First-principles data

When Hf on Al's site next to interstitial H in theta-Al2O3 (space group C2/m) (charge -2, Cs symmetry) is calculated with r²SCAN, the H–Al separation averaged over 2 neighbours of the defect's hydrogen atom (100-site supercell, single-k-point sampling) is 1.747 Å and the total magnetic moment (spin contribution) is 0 Bohr magnetons.